- CuPdGaO4 (space group Imma): DFT (r2SCAN) mean electron effective mass 0.71 electron masses
- Co3V2O8 (space group Cmc21): r2SCAN+U mean electron effective mass 4.80 electron masses
- Zn2CrV3O8 (space group R-3): r2SCAN+U mean electron effective mass 7.90 electron masses
- Rb7O2BrCl2 (space group Imm2): r2SCAN+rVV10 mean electron effective mass 0.45 electron masses
- C17H12O3S (space group P21): r2SCAN+rVV10 mean electron effective mass 4.00 electron masses
- Cu2CoGeSe4 (space group Pmn21): DFT (r2SCAN) mean electron effective mass 2.50 electron masses
- Li3Zn2SbO6 (space group C2/m): DFT (r2SCAN) mean electron effective mass 0.44 electron masses
- SmY3V4O16 (space group C222): DFT (r2SCAN) mean electron effective mass 1.20 electron masses
- Ag2Si2O5 (space group Pbcn): DFT (r2SCAN) mean electron effective mass 0.64 electron masses
- CaHgCl2 (space group R-3m): r2SCAN+rVV10 mean electron effective mass 0.47 electron masses
- C10H16MoN6 (space group P-1): r2SCAN+rVV10 mean electron effective mass 1.90 electron masses
- PbVO2(SeO3)F (space group Pbca): DFT (r2SCAN) mean electron effective mass 49.00 electron masses
- Li3CoMn2O6 (space group C2): r2SCAN+U mean electron effective mass 10.00 electron masses
- MgSb4Te7 (space group P-3m1): r2SCAN+rVV10 mean electron effective mass 0.50 electron masses
- YTeBr (space group Pmmn): r2SCAN+rVV10 mean electron effective mass 0.98 electron masses
- Rb2BaHg2S4 (space group C2/m): r2SCAN+rVV10 mean electron effective mass 0.30 electron masses